Relaxed structures from a DFT study of a free-standing (001) film of 6 cation layers cut from polar orthorhombic (Pca21) Hf0.5Zr0.5O2; polar axis c, Hf and Zr in alternate planes, 1×2 cell, with 2 × (OH⁻ added on the positive face and H⁺ added on the negative face), doped with 2 In for Hf and 1 O vacancy per 53 Å² cell

They can include metastable forms, forms that only their symmetry keeps from distorting, and reference structures, such as a clean host or a free molecule. Many lattices were held, and may come from another functional. Learned potentials proposed many of the starting structures, and made any amorphous part.

A film (4 H, 10 Hf, 2 In, 49 O and 12 Zr atoms), relaxed in r2SCAN+rVV10:
77
Lattice="5.0381 0 0 -0.0032 10.4978 0 0 0 30.3" pbc="T T F"
H 1.455 1.804 6.991
O 2.079 1.167 7.371
O 2.641 4.098 7.423
H 3.408 4.709 7.377
O 4.642 5.909 8.05
O 0.569 8.532 8.138
O 0.245 3.122 8.279
O 4.342 0.502 8.651
Zr 3.499 2.358 8.662
Hf 1.145 4.827 8.737
Zr 4.014 7.628 8.842
Hf 1.132 10.352 8.774
O 2.317 6.408 9.706
O 2.722 9.104 9.736
O 2.137 1.221 9.985
O 2.641 3.783 9.967
O 0.345 4.549 10.65
O 4.64 7.129 10.657
O 0.4 9.738 10.702
O 4.467 2.004 10.796
Hf 3.661 0.149 11.104
Zr 1.452 7.978 11.12
Hf 3.579 5.282 11.186
Zr 1.26 2.693 11.272
O 2.772 9.151 12.344
O 2.293 6.514 12.362
O 2.272 1.237 12.468
O 2.686 3.92 12.471
O 4.633 0.54 13.08
O 4.614 5.784 13.062
O 0.462 8.397 13.091
O 0.397 3.18 13.185
Zr 3.671 2.318 13.704
Hf 1.313 4.984 13.733
Zr 3.725 7.608 13.661
Hf 1.341 10.208 13.676
O 2.308 6.391 14.913
O 2.736 9.034 14.918
O 2.288 1.118 14.987
O 2.716 3.769 14.969
O 0.36 9.732 15.55
O 4.62 1.853 15.622
O 0.378 4.489 15.608
O 4.635 7.093 15.566
Hf 3.683 0.072 16.231
Zr 1.343 2.678 16.228
Hf 3.652 5.31 16.199
Zr 1.348 7.953 16.168
O 2.294 6.516 17.434
O 2.306 1.269 17.534
O 2.71 3.907 17.476
O 2.726 9.164 17.455
O 4.655 0.56 18.14
O 4.64 5.816 18.053
O 0.399 8.458 18.059
O 0.377 3.184 18.15
Hf 1.312 4.973 18.706
Zr 3.721 7.609 18.669
Zr 3.676 2.353 18.796
Hf 1.345 10.214 18.777
O 2.296 6.412 19.908
O 2.731 8.943 19.939
O 2.728 3.873 19.957
O 2.248 1.148 20.086
O 0.309 4.58 20.639
O 0.46 9.651 20.638
O 4.685 7.088 20.664
O 4.544 1.879 20.787
In 1.298 2.778 21.142
In 3.71 10.482 21.141
Zr 3.521 5.372 21.216
Zr 1.471 7.859 21.209
O 2.452 6.614 22.458
O 2.617 3.727 22.559
O 2.532 9.455 22.575
H 3.028 8.938 23.221
H 2.186 4.153 23.309

A film (4 H, 10 Hf, 2 In, 49 O and 12 Zr atoms), relaxed in r2SCAN+rVV10:
77
Lattice="5.0381 0 0 -0.0032 10.4978 0 0 0 30.3" pbc="T T F"
H 1.527 1.844 7.006
O 2.148 1.208 7.391
O 2.709 4.142 7.447
H 3.477 4.752 7.4
O 4.712 5.951 8.067
O 0.628 8.58 8.151
O 0.313 3.166 8.303
O 4.408 0.548 8.686
Zr 3.565 2.404 8.687
Hf 1.212 4.871 8.761
Hf 1.199 10.396 8.795
Zr 4.08 7.669 8.861
O 2.385 6.451 9.73
O 2.786 9.146 9.75
O 2.202 1.268 10.003
O 2.71 3.828 9.994
O 0.413 4.595 10.672
O 4.708 7.171 10.676
O 0.469 9.78 10.725
O 4.533 2.051 10.825
Hf 3.728 0.192 11.12
Zr 1.521 8.019 11.142
Hf 3.649 5.327 11.212
Zr 1.326 2.738 11.296
O 2.365 6.558 12.39
O 2.842 9.192 12.359
O 2.338 1.28 12.477
O 2.755 3.966 12.504
O 4.695 0.584 13.103
O 4.69 5.827 13.084
O 0.529 8.436 13.109
O 0.469 3.226 13.213
Zr 3.734 2.366 13.721
Zr 3.796 7.646 13.687
Hf 1.406 10.251 13.688
Hf 1.383 5.028 13.767
O 2.386 6.428 14.947
O 2.8 9.072 14.925
O 2.35 1.17 14.982
O 2.79 3.816 15.022
O 4.692 1.904 15.627
O 0.448 4.54 15.646
O 4.705 7.125 15.603
O 0.433 9.767 15.564
Hf 3.74 0.116 16.216
Zr 1.423 7.984 16.191
Zr 1.399 2.732 16.263
Hf 3.728 5.35 16.252
O 2.359 1.309 17.498
O 2.382 6.548 17.468
O 2.79 9.201 17.453
O 2.789 3.962 17.557
O 4.709 0.616 18.074
O 0.459 8.488 18.073
O 0.462 3.243 18.228
O 4.733 5.844 18.161
Zr 3.782 7.644 18.724
Hf 1.375 10.263 18.706
Zr 3.749 2.38 18.807
Hf 1.439 5.032 18.81
O 2.324 6.551 19.935
O 2.763 9.086 19.926
O 2.332 1.103 19.977
O 2.805 3.84 20.105
O 0.377 9.746 20.645
O 4.605 1.827 20.687
O 4.731 7.247 20.721
O 0.544 4.58 20.914
Zr 3.601 0.019 21.238
In 1.363 2.647 21.17
In 3.748 5.452 21.199
Zr 1.55 8.038 21.256
H 1.515 5.569 22.163
O 2.197 6.2 22.492
O 2.616 9.264 22.465
O 2.55 1.623 22.595
H 2.073 1.162 23.294

A film (4 H, 10 Hf, 2 In, 49 O and 12 Zr atoms), relaxed in r2SCAN+rVV10:
77
Lattice="5.0381 0 0 -0.0032 10.4978 0 0 0 30.4" pbc="T T F"
H 1.51 1.874 7.012
O 2.134 1.237 7.39
O 2.7 4.168 7.446
H 3.467 4.779 7.4
O 4.701 5.976 8.07
O 0.624 8.601 8.153
O 0.302 3.191 8.298
O 4.399 0.571 8.672
Zr 3.555 2.427 8.682
Hf 1.203 4.894 8.759
Hf 1.189 10.42 8.792
Zr 4.073 7.695 8.864
O 2.376 6.474 9.73
O 2.778 9.171 9.752
O 2.193 1.29 10.003
O 2.699 3.85 9.992
O 0.404 4.616 10.671
O 4.699 7.193 10.678
O 0.456 9.803 10.718
O 4.526 2.072 10.818
Hf 3.718 0.216 11.121
Zr 1.512 8.044 11.141
Hf 3.64 5.348 11.209
Zr 1.316 2.76 11.296
O 2.356 6.58 12.389
O 2.83 9.217 12.361
O 2.328 1.303 12.483
O 2.746 3.988 12.5
O 4.689 0.608 13.097
O 4.681 5.845 13.087
O 0.518 8.462 13.102
O 0.457 3.251 13.215
Zr 3.726 2.386 13.725
Zr 3.787 7.669 13.683
Hf 1.394 10.273 13.691
Hf 1.383 5.051 13.765
O 2.38 6.453 14.945
O 2.787 9.093 14.932
O 2.338 1.189 14.994
O 2.785 3.834 15.014
O 4.682 1.921 15.629
O 4.712 7.142 15.575
O 0.41 9.788 15.561
O 0.463 4.558 15.659
Hf 3.718 0.132 16.24
Hf 3.745 5.378 16.225
Zr 1.41 8.024 16.195
Zr 1.387 2.733 16.268
O 2.328 1.332 17.524
O 2.804 3.974 17.53
O 2.399 6.573 17.456
O 2.752 9.23 17.473
O 4.681 0.648 18.078
O 4.739 5.864 18.129
O 0.413 8.503 18.064
O 0.429 3.295 18.272
Hf 1.492 5.082 18.681
Hf 1.334 10.274 18.739
Zr 3.778 7.635 18.789
Zr 3.712 2.388 18.853
O 2.249 6.511 19.949
O 2.695 9.066 19.947
O 2.264 1.115 20.018
O 2.63 3.888 20.134
O 0.286 9.705 20.646
O 4.565 1.834 20.661
O 4.671 7.147 20.708
Zr 3.524 0.017 21.264
In 1.269 2.689 21.304
Zr 1.484 8.004 21.282
In 3.641 5.409 21.376
O 0.35 4.472 21.801
H 1.371 5.585 22.399
O 2.083 6.292 22.545
O 2.554 9.252 22.471
O 2.535 1.597 22.615
H 2.121 1.2 23.388

A film (4 H, 10 Hf, 2 In, 49 O and 12 Zr atoms), relaxed in r2SCAN+rVV10:
77
Lattice="5.0381 0 0 -0.0032 10.4978 0 0 0 30.5" pbc="T T F"
H 1.619 2.011 7.018
O 2.255 1.368 7.367
O 2.846 4.287 7.419
H 3.617 4.895 7.383
O 4.843 6.092 8.066
O 0.792 8.704 8.151
O 0.441 3.317 8.277
O 4.542 0.68 8.557
Zr 3.701 2.527 8.648
Hf 1.358 5.01 8.736
Hf 1.325 0.046 8.765
Zr 4.213 7.823 8.836
O 2.522 6.594 9.699
O 2.922 9.294 9.76
O 2.342 1.394 9.987
O 2.842 3.951 9.964
O 4.846 7.303 10.64
O 0.571 4.728 10.668
O 0.569 9.928 10.686
O 4.678 2.161 10.76
Hf 3.832 0.327 11.147
Hf 3.802 5.463 11.148
Zr 1.635 8.187 11.117
Zr 1.445 2.851 11.283
O 2.495 6.686 12.338
O 2.927 9.337 12.376
O 2.44 1.427 12.476
O 2.901 4.093 12.451
O 4.801 5.945 13.037
O 4.81 0.746 13.085
O 0.599 8.567 13.075
O 0.552 3.42 13.248
Hf 1.577 5.221 13.582
Zr 3.907 7.74 13.727
Hf 1.498 10.366 13.704
Zr 3.824 2.501 13.767
O 2.357 6.551 14.918
O 2.466 1.231 14.952
O 2.699 3.991 15.001
O 2.852 9.136 14.952
O 4.806 7.116 15.52
O 4.696 2.097 15.644
O 0.489 9.862 15.586
Zr 3.766 0.236 16.224
Zr 1.471 8.011 16.194
In 1.446 2.874 16.332
In 3.717 5.369 16.337
O 0.551 4.762 17.007
O 2.253 1.343 17.535
O 2.771 9.294 17.499
O 2.565 6.647 17.638
O 2.88 3.893 17.829
O 0.334 8.481 17.954
O 4.626 0.783 18.14
Hf 1.279 10.291 18.57
Hf 1.468 5.079 18.889
Zr 3.695 7.899 18.986
Zr 3.558 2.347 19.057
O 0.281 3.398 19.381
O 4.932 6.217 19.74
O 2.079 1.077 20.03
O 2.228 9.065 19.958
O 2.454 6.542 20.187
O 2.561 3.868 20.427
O 4.692 9.094 20.56
O 4.451 1.431 20.923
Zr 0.965 2.663 21.283
Hf 3.16 10.323 21.314
Hf 3.817 5.471 21.464
Zr 1.196 7.731 21.476
O 4.952 4.006 22.205
O 4.679 6.969 22.376
O 2.181 9.089 22.531
O 2.139 1.388 22.579
O 2.143 5.967 22.564
H 1.848 1.052 23.432
H 1.901 5.832 23.482

A film (4 H, 10 Hf, 2 In, 49 O and 12 Zr atoms), relaxed in r2SCAN+rVV10:
77
Lattice="5.0381 0 0 -0.0032 10.4978 0 0 0 30.4" pbc="T T F"
H 1.563 1.986 6.987
O 2.198 1.342 7.337
H 3.558 4.868 7.35
O 2.787 4.261 7.387
O 4.785 6.066 8.034
O 0.734 8.679 8.12
O 0.383 3.291 8.245
O 4.483 0.654 8.532
Zr 3.643 2.502 8.618
Hf 1.267 0.021 8.735
Hf 1.301 4.984 8.704
Zr 4.155 7.796 8.804
O 2.465 6.568 9.665
O 2.865 9.269 9.727
O 2.784 3.926 9.932
O 2.283 1.37 9.957
O 0.513 4.704 10.637
O 4.788 7.279 10.608
O 4.619 2.138 10.729
O 0.513 9.904 10.657
Hf 3.775 0.304 11.114
Hf 3.744 5.438 11.115
Zr 1.578 8.162 11.084
Zr 1.387 2.826 11.252
O 2.438 6.662 12.303
O 2.871 9.313 12.343
O 2.383 1.403 12.446
O 2.842 4.069 12.417
O 4.743 5.921 13.004
O 0.545 8.543 13.042
O 4.753 0.724 13.051
O 0.493 3.396 13.218
Hf 1.519 5.197 13.549
Zr 3.766 2.477 13.736
Zr 3.849 7.718 13.691
Hf 1.439 10.344 13.671
O 2.406 1.208 14.924
O 2.301 6.532 14.877
O 2.796 9.117 14.921
O 2.642 3.966 14.965
O 4.749 7.098 15.484
O 0.425 9.84 15.545
O 4.633 2.072 15.619
Zr 3.706 0.211 16.2
Zr 1.415 7.996 16.151
In 1.393 2.838 16.298
In 3.662 5.347 16.292
O 0.504 4.74 16.94
O 2.192 1.313 17.516
O 2.707 9.274 17.476
O 2.509 6.631 17.583
O 2.83 3.876 17.786
O 0.288 8.457 17.915
O 4.573 0.758 18.117
Hf 1.214 10.251 18.577
Hf 1.396 5.073 18.82
Zr 3.647 7.871 18.932
Zr 3.517 2.336 19.002
O 0.271 3.351 19.304
O 4.807 6.151 19.607
O 2.048 1.066 20.007
O 2.235 9.051 19.952
O 2.349 6.548 20.124
O 2.538 3.874 20.392
O 4.725 9.172 20.465
O 4.403 1.479 20.908
Zr 0.945 2.66 21.225
Hf 3.162 10.338 21.279
Hf 3.721 5.479 21.395
Zr 1.198 7.77 21.476
O 0.007 4.134 22.11
O 4.578 7.034 22.21
O 2.118 1.42 22.538
O 2.176 9.129 22.516
O 2.105 5.989 22.601
H 1.366 5.373 22.751
H 1.859 1.116 23.413

A film (4 H, 10 Hf, 2 In, 49 O and 12 Zr atoms), relaxed in r2SCAN+rVV10:
77
Lattice="5.0381 0 0 -0.0032 10.4978 0 0 0 30.1" pbc="T T F"
H 3.579 5.015 6.976
O 2.865 4.354 7.089
H 4.271 10.166 7.092
O 3.111 0.948 7.249
O 4.981 9.482 7.273
O 4.915 6.26 7.605
O 0.447 3.168 7.829
In 1.454 0.052 8.247
Zr 3.614 2.601 8.237
Zr 1.216 4.995 8.31
In 4.062 7.884 8.491
O 2.718 9.215 9.34
O 2.339 6.547 9.379
O 2.26 1.376 9.624
O 2.673 3.915 9.617
O 4.641 1.926 10.064
O 0.306 9.759 10.083
O 0.299 4.603 10.197
O 4.661 7.22 10.419
Hf 3.69 0.239 10.765
Zr 1.297 2.811 10.827
Hf 3.602 5.447 10.814
Zr 1.416 8.091 10.76
O 2.268 6.63 12.033
O 2.736 9.291 11.993
O 2.321 1.392 12.099
O 2.706 4.042 12.111
O 4.701 0.708 12.593
O 0.379 3.312 12.719
O 4.617 5.901 12.728
O 0.431 8.577 12.73
Zr 3.681 2.471 13.339
Zr 3.718 7.718 13.282
Hf 1.359 10.351 13.32
Hf 1.324 5.1 13.351
O 2.325 1.229 14.608
O 2.306 6.505 14.577
O 2.74 9.147 14.567
O 2.734 3.892 14.654
O 4.674 1.928 15.16
O 0.371 4.603 15.196
O 4.642 7.217 15.18
O 0.371 9.863 15.214
Zr 1.334 2.789 15.845
Hf 3.682 5.448 15.842
Zr 1.341 8.068 15.812
Hf 3.675 0.206 15.876
O 2.321 1.421 17.144
O 2.324 6.662 17.103
O 2.707 9.296 17.112
O 2.76 4.07 17.268
O 0.354 3.284 17.586
O 4.717 6.017 17.622
O 0.349 8.597 17.728
O 4.633 0.759 17.766
Zr 3.688 7.699 18.345
Hf 1.305 10.382 18.339
Hf 1.301 5.074 18.353
Zr 3.709 2.541 18.527
O 2.234 1.178 19.638
O 2.277 6.49 19.633
O 2.633 9.11 19.583
O 4.927 4.315 19.69
O 2.414 3.909 20.009
O 0.17 9.701 20.337
O 4.558 1.823 20.407
O 4.687 7.03 20.386
Hf 3.402 0.081 20.88
Hf 3.703 5.364 20.922
Zr 1.426 8.075 20.887
Zr 0.891 3.022 21.124
O 2.471 9.298 22.11
O 2.235 1.674 22.186
O 4.805 4.241 22.214
O 2.253 6.376 22.172
H 2.106 1.376 23.091
H 2.317 6.481 23.124

A film (4 H, 10 Hf, 2 In, 49 O and 12 Zr atoms), relaxed in r2SCAN+rVV10:
77
Lattice="5.0381 0 0 -0.0032 10.4978 0 0 0 30.1" pbc="T T F"
H 1.439 2.352 6.978
H 1.24 8.048 7.016
O 2.156 1.686 7.085
O 1.922 8.759 7.18
O 0.036 6.826 7.364
O 0.163 3.542 7.592
O 4.584 0.535 7.837
Zr 3.794 2.384 8.31
In 3.635 7.834 8.319
Zr 1.383 10.49 8.26
In 0.919 5.268 8.43
O 2.702 3.918 9.378
O 2.288 6.551 9.397
O 2.761 9.253 9.544
O 2.33 1.264 9.603
O 0.37 9.78 10.057
O 4.687 1.952 10.195
O 4.639 7.17 10.278
O 0.313 4.577 10.353
Hf 3.71 0.173 10.811
Zr 1.395 2.822 10.798
Hf 3.584 5.441 10.784
Zr 1.339 8.076 10.779
O 2.741 4.006 12.044
O 2.264 6.606 12.026
O 2.333 1.37 12.084
O 2.724 9.269 12.065
O 4.698 0.655 12.65
O 0.435 3.263 12.736
O 4.608 5.894 12.725
O 0.393 8.56 12.691
Zr 3.72 2.441 13.327
Hf 1.316 5.072 13.319
Zr 3.689 7.693 13.297
Hf 1.368 10.325 13.345
O 2.34 1.208 14.604
O 2.748 3.873 14.616
O 2.292 6.475 14.573
O 2.725 9.113 14.601
O 4.681 1.905 15.168
O 0.379 4.582 15.177
O 4.635 7.196 15.182
O 0.37 9.829 15.225
Zr 1.349 2.772 15.824
Hf 3.686 5.421 15.826
Zr 1.334 8.033 15.834
Hf 3.677 0.18 15.882
O 2.321 1.397 17.139
O 2.333 6.63 17.102
O 2.712 9.269 17.126
O 2.765 4.042 17.246
O 0.36 3.259 17.57
O 4.726 5.991 17.611
O 0.356 8.568 17.743
O 4.635 0.731 17.77
Hf 1.307 5.043 18.341
Zr 3.691 7.668 18.349
Hf 1.311 10.358 18.343
Zr 3.719 2.515 18.518
O 2.237 1.153 19.64
O 2.281 6.46 19.63
O 2.638 9.083 19.588
O 4.931 4.283 19.678
O 2.421 3.88 19.994
O 0.174 9.673 20.349
O 4.563 1.795 20.4
O 4.692 6.999 20.382
Hf 3.406 0.052 20.883
Hf 3.709 5.332 20.915
Zr 1.431 8.046 20.889
Zr 0.9 2.988 21.113
O 2.476 9.268 22.113
O 2.243 1.647 22.185
O 4.815 4.208 22.203
O 2.258 6.34 22.168
H 2.114 1.355 23.092
H 2.317 6.434 23.122
